ScZn₃GaSe₆ (scandium zinc gallium selenide) (space group R3m) was studied in LDA, where its energy of formation equals -0.82 eV/atom. Within HSE06, Ta₄GeC₂P (space group P6̄m2) (remark: doubtful: it includes the strain energy of another functional's geometry) is found to have an energy of formation of -0.76 eV/atom. ordered ZnSe₀.₈Te₀.₂ (space group R3m) was studied in PBEsol, where its energy of formation equals -0.60 eV/atom. ordered Mg₀.₂₅Cd₀.₂₅Zn₀.₅Te (space group P4̄2m) was studied in BLYP (remark: doubtful: it includes the strain energy of another functional's geometry), where its energy of formation equals -0.66 eV/atom. TiVGe₂Si₂ (space group F222) was studied in PBEsol, where its energy of formation equals -0.48 eV/atom. Within LDA, ScTiB4 (space group Immm) (remark: doubtful: it includes the strain energy of another functional's geometry) is found to have an energy of formation of -1.00 eV/atom. Within MS1, Hf₃ZrCN₃ (space group I4mm) (remark: doubtful: it includes the strain energy of another functional's geometry) is found to have an energy of formation of -1.60 eV/atom. SrH₂S₂ (space group P3̄m1) was studied in r²SCAN+rVV10, where its energy of formation equals -1.10 eV/atom. Ti₄C₂AsSe (space group P6̄m2) was studied in r²SCAN+SOC, where its energy of formation equals -1.15 eV/atom. Within PBEsol, ZrNbWAl₉ intermetallic (space group Fmm2) is found to have an energy of formation of -0.35 eV/atom. TiSi₃C₄ (space group R3m) was studied in SCAN+rVV10, where its energy of formation equals -0.26 eV/atom. WZr₂TiN₂ (tungsten zirconium titanium nitride) (space group Amm2) was studied in HSE06 (remark: doubtful: it includes the strain energy of another functional's geometry), where its energy of formation equals -1.04 eV/atom. ordered Ca₀.₂₅Ba₀.₇₅ (space group Fm3̄m) was studied in PET-OMAD-S (machine-learned potential), where its energy of formation equals 0.01 eV/atom. Within PET-OMat-S (machine-learned potential), YIr₂GeP (space group I4mm) is found to have an energy of formation of -0.85 eV/atom. MgYZnGe₂ (magnesium yttrium zinc germanide) (space group P3m1) was studied in LDA, where its energy of formation equals -0.42 eV/atom. PdNiGa₂ intermetallic (space group P4/mmm) was studied in MS-PBEl (remark: doubtful: it includes the strain energy of another functional's geometry), where its energy of formation equals -0.51 eV/atom.